Crystal; Space group; System; Method; Remark; Result
(101̄0)-oriented CoIn₆Bi₂ surface; #189; 20.7 Å thin film; GGA-PBEsol; doubtful; density of electronic states g(E) within roughly 0.2 eV on either side of the Fermi level 0.513 states/eV per atom
Y₄As₃Te; #194; selenium substituting for tellurium, 1/6 substitution; GGA-PBEsol; -; density of electronic states g(E) within roughly 0.4 eV on either side of the Fermi level 0.243 states/eV per atom
(001)-oriented Mn₅Ga₆ surface; #71; 17.7 Å thin film; GGA-PBEsol; -; net magnetic moment μ 1.17 μB/atom
Zr₄AuN₃; #194; sulfur substituting for nitrogen (site 2 of 2), 1/18 substitution; r2SCAN-L; -; density of electronic states g(E) within roughly 0.4 eV on either side of the Fermi level 0.440 states/eV per atom